Task: estimate the CCSD(T)//ωB97X-D3(BJ) result for the gas-phase dissociative electron attachment e⁻ + NiO(OH) → NiO⁻ + OH (remark: not checked against measurements; a ground state's spin is unsure).
Answer: thermochemical threshold energy at 0 K 1.88 eV

Task: estimate the HSE06-D3(BJ)//r2SCAN+rVV10 result for the reaction H(g) + H* → H2(g) (abstraction by a radical) at a surface N adatom on H-covered InN(0001)-(2×2) surface with N adatoms (1.30 nm² surface cell) (remark: r2SCAN+rVV10 missed its lab check on barriers).
Answer: activation barrier (from the adsorbed state) 0.36 eV, transition-state energy (relative to the separated reactants) 0.38 eV, reverse barrier (from the adsorbed products) 0.12 eV and overall barrier (largest rise from any state to a later one, desorption included) 0.38 eV

Task: estimate the r2SCAN meta-GGA result for an In atom (bonded to 5 O; 3.21 Å from the defect) at an O vacancy holding one H (charge -1; as H on metal; the missing O was bonded to 1 In and 2 Zn; nearest metals Zn at 1.8 Å, Zn at 2.0 Å, In at 2.2 Å, In at 3.2 Å and Zn at 3.3 Å) in amorphous indium-zinc oxide (1:2 In:Zn) (remark: not checked against measurements; a learned potential made the glass; it may ionize in a larger cell; metals trap two of the electrons, and in HSE06 such forms are almost never as stable as charge +1; without the cell's charged background, about 0.2 eV higher per unit of positive charge; with the core hole its sign may differ).
Answer: initial-state In 1s binding-energy shift (relative to its element's mean in the defect-free film) 0.17 eV and initial-state In 1s binding-energy shift (relative to the same atom without the defect) -0.08 eV

Q: What does r2SCAN meta-GGA give for hydrogen interstitial solute in the (114)[1-10] symmetric tilt grain boundary of WSi2 with the C11b structure (solute coverage of one atom per 0.82 nm²) (remark: not checked against measurements)?
A: The segregation energy from an interstitial site in bulk WSi2 (negative if bound) (most stable site) is -1.04 eV.